monoclinic HfO2, Nb_Hf–In_Hf, most favourable atomic arrangement for each defect charge | HSEsol (remark: the supercell may bias an open shell's anisotropy; not checked against measurements) | slope of defect formation energy vs. (001) biaxial tensile strain, charge state +1, Fermi level at VBM: 43 meV/% | ∂E_form/∂ε for [100] uniaxial loading with free lateral relaxation, tensile strain positive, charge +1, Fermi energy at the VBM: 30 meV/%